Simulation summary

Task: estimate the GFN1-xTB (tight binding) result for B5N4P in R3m (-4.5% equibiaxial strain in (0001), other strain components zero).
Answer: theoretical E_gap 0.00 eV

Task: estimate the r²SCAN result for H3ISr2 in P-3m1 (-2% uniaxial deformation along [1-100]).
Answer: theoretical E_gap 2.59 eV

Task: estimate the WC result for AlCo2Fe in Fm-3m (+0.5% uniaxial deformation along [001]).
Answer: net magnetization 1.24 Bohr magnetons per atom
Experiment gives unstrained AlCo2Fe (L2_1, Fm-3m) a saturation moment per atom of 1.23 μB.

Q: What does SevenNet-0 (machine-learned potential) give for HfO8Sn3 in Cmmm (biaxially strained by -1.5% in the (001) plane)?
A: The V/N is 12.4 Å3/atom.

Task: estimate the GGA-PBEsol result for CaHgOS in P63mc (+1.6% biaxial strain in the (0001) plane) (remark: without LO-TO splitting).
Answer: ω_max(Γ) 504 1/cm

Q: What does AM05 give for H6LiPbTi in F-43m?
A: The net magnetization is 0.04 Bohr magnetons per atom.

Q: What does r²SCAN give for Ti2TaVSi4 in Pmm2?
A: The theoretical E_gap is 0.00 eV.

Q: What does rigid-ion Morse (force field) give for BaO6SrZr2 in Cmmm?
A: The relative energy E_rel (reference: Fm-3m structure) is -1.47 meV/atom.